According to RPBE, a (001) slab of NbS2 (niobium disulphide) in I41/amd, #141 (4.8-Å-thick slab) (remark: doubtful) has a DOS within ~0.2 eV of E_F of 0.412 states/eV per atom.
At the revPBE level, TaWMo in Fmm2 shows a DOS within ~0.2 eV of E_F of 0.475 states/eV per atom and a mean Fermi speed of 7.721 10⁵ m/s.
At the PW91 level, a (11-20) slab of TaCrC2 in P-6m2, #187 (7.2-Å-thick slab) (remark: doubtful) shows a DOS within ~0.2 eV of E_F of 0.974 states/eV per atom.
According to DFT-LDA, a (100) slab of PtNiSi2 in Pmn21, #31 (3.5-Å-thick slab) has a DOS within ~0.2 eV of E_F of 0.734 states/eV per atom.
At the WC level, a (100) slab of WAlBi in I4mm, #107 (3.5-Å-thick slab) shows a DOS within ~0.2 eV of E_F of 1.241 states/eV per atom.
At the DFT (PBE) level, a (001) slab of Ag2Cd in Immm, #71 (18.0-Å-thick slab) shows a DOS within ~0.2 eV of E_F of 0.310 states/eV per atom.
At the rev-vdW-DF2 level, a two-dimensional crystal of tetragonal iron(II) telluride (1L nanosheet) (remark: doubtful) shows a DOS within ~0.2 eV of E_F of 0.506 states/eV per atom and a spin polarization around the Fermi energy of -15.69 %.
According to DFT (PBEsol), a (001) slab of B20 manganese monosilicide in P213, #198 (8.9-Å-thick slab) has a DOS within ~0.2 eV of E_F of 0.567 states/eV per atom, a spin polarization around the Fermi energy of -37.93 % and a maximum atom-resolved spin moment of 2.708 Bohr magnetons.
At the DFT (PBE) level, a (110) film of Mo (about 9 Å thick, with Ag for the outermost Mo) shows a DOS within ~0.2 eV of E_F of 0.598 states/eV per atom.
According to DFT-LDA, the (010) surface of TiMo2S4 in C2/m (4.7 Å film) has a DOS within ~0.2 eV of E_F of 0.448 states/eV per atom.
At the DFT (PBE) level, a (0001) thin film of AuAg3 (thickness of about 9 Å, with substitution of the outermost Ag by Pt) (remark: doubtful) shows a DOS within ~0.2 eV of E_F of 0.389 states/eV per atom.
According to DFT (r2SCAN), a (110) slab of ScZrCu2 in P4/mmm, #123 (9.0-Å-thick slab) has a DOS within ~0.2 eV of E_F of 1.051 states/eV per atom.
At the DFT (PBEsol) level, a (101) thin film of TiSb2 (titanium diantimonide) (thickness of about 11 Å, with substitution of the outermost Sb by Sn) shows a DOS within ~0.2 eV of E_F of 0.652 states/eV per atom.
At the LDA (VWN) level, FeCl2 (iron(II) chloride) in R-3m, #166 shows a DOS within ~0.2 eV of E_F of 0.833 states/eV per atom, a mean Fermi speed of 1.377 10⁵ m/s, a spin polarization around the Fermi energy of -100 % and a maximum atom-resolved spin moment of 3.491 Bohr magnetons. In experiments on it, the ordered moment is 4.4 μB (hexagonal, for Fe, neutron diffraction).
At the PW91 level, the (110) surface of TaVC2 in P4/mmm (6.5 Å film) shows a DOS within ~0.2 eV of E_F of 0.647 states/eV per atom.
According to DFT-LDA, a (100) thin film of CaPd2As2 (thickness ≈ 9 Å, indices referred to the ordered cell, Sb substituted for the outermost As) has a DOS within ~0.2 eV of E_F of 0.511 states/eV per atom.
At the optB88-vdW level, a (100) slab of PtPdGeSi in Pmn21, #31 (3.6-Å-thick slab) shows a DOS within ~0.2 eV of E_F of 0.548 states/eV per atom.
According to DFT (PBEsol), a (101) slab of L10 AuAg in P4/mmm, #123 (14.4-Å-thick slab) has a DOS within ~0.2 eV of E_F of 0.300 states/eV per atom.
According to rSCAN, AgAuSSe in R3m, #160 has a DOS within ~0.2 eV of E_F of 0.758 states/eV per atom and a mean Fermi speed of 5.008 10⁵ m/s.
At the DFT (PBEsol) level, a (100) slab of Cr2Tl in I4/mmm, #139 (7.6-Å-thick slab) (remark: doubtful) shows a DOS within ~0.2 eV of E_F of 0.858 states/eV per atom.
According to PBE+D3, Si4C3Ge in Cm, #8 has a DOS within ~0.2 eV of E_F of 0.138 states/eV per atom.
According to DFT-LDA, a two-dimensional crystal of V2CO2 in I-4m2, #119 (3L) has a DOS within ~0.2 eV of E_F of 0.825 states/eV per atom, a spin polarization around the Fermi energy of 33.57 % and a maximum atom-resolved spin moment of 0.234 Bohr magnetons.
At the DFT (PBE) level, a (10-10) slab of MoRe in R-3m, #166 (4.8-Å-thick slab) shows a DOS within ~0.2 eV of E_F of 1.224 states/eV per atom.
According to DFT-LDA, a (100) slab of BaNi2PAs in I4mm, #107 (7.9-Å-thick slab) has a DOS within ~0.2 eV of E_F of 0.839 states/eV per atom.
According to RPBE, the (11-20) surface of WC-type VN in P-6m2 (8.2 Å film) has a DOS within ~0.2 eV of E_F of 0.641 states/eV per atom.
According to DFT-LDA, Hf3S3Te2Se in P31m (remark: doubtful) has a DOS within ~0.2 eV of E_F of 0.106 states/eV per atom.
At the DFT (PBEsol) level, AgCu6 in C2/m shows a DOS within ~0.2 eV of E_F of 0.295 states/eV per atom.
At the DFT (PBE) level, the (11-20) surface of Rb6PAs in P-6m2 (12.2 Å film) (remark: doubtful: the cells may differ in a second way, such as a distortion that only some of them made, so their differences needn't come from the stated change) shows a DOS within ~0.2 eV of E_F of 0.231 states/eV per atom.
According to PBE+D4, a (001) slab of ordered In0.5Ga0.5Bi in P-4m2, #115 (14.2-Å-thick slab) (remark: doubtful: the k-mesh, or the interpolation on it, may be too coarse) has a DOS within ~0.2 eV of E_F of 0.316 states/eV per atom.
According to DFT (PBE), a two-dimensional crystal of InSb (indium(III) antimonide) in P4/nmm, #129 (1L nanosheet) (remark: doubtful: the k-mesh, or the interpolation on it, may be too coarse) has a DOS within ~0.2 eV of E_F of 0.210 states/eV per atom.
At the DFT (PBEsol) level, ordered Ta0.5Nb0.5As0.5P0.5 in Imm2, #44 shows a DOS within ~0.2 eV of E_F of 0.163 states/eV per atom and a mean Fermi speed of 3.508 10⁵ m/s.
According to DFT (PBEsol), a (110) slab of L21 MnNi2Sn (8.4-Å-thick slab) has a DOS within ~0.2 eV of E_F of 0.643 states/eV per atom, a spin polarization around the Fermi energy of -28.50 % and a maximum atom-resolved spin moment of 3.697 Bohr magnetons.